Calculated properties

## tetragonal CdNiSnSe4 in I-4, #82
DFT-LDA results
remark: not the ground state
density of states N(E) averaged over approximately EF ± 0.2 eV: 0.744 states/eV per atom
near-EF spin polarization: -51.60 %
highest spin moment of any atom: 0.999 μB

## tetragonal SrRuO3 in I4/mcm, #140, +2% [001] uniaxial strain
DFT (PBEsol) results
density of states N(E) averaged over approximately EF ± 0.2 eV: 0.515 states/eV per atom
near-EF spin polarization: -14.65 %
highest spin moment of any atom: 0.980 μB
strain-induced change in total energy: 3.568 meV atom⁻¹
tension-positive uniaxial stress: 4.489 GPa
observed: unstrained SrRuO3 (perovskite, Pnma): ordered moment = 1.4 μB (for Ru, neutron diffraction)

## cubic SrAg5 in F-43m, #216
PBEsol+D3(BJ) results
density of states N(E) averaged over approximately EF ± 0.2 eV: 0.464 states/eV per atom

## trigonal Ti3TaGa2N2 in P3m1, #156
r²SCAN+SOC results
density of states N(E) averaged over approximately EF ± 0.2 eV: 0.445 states/eV per atom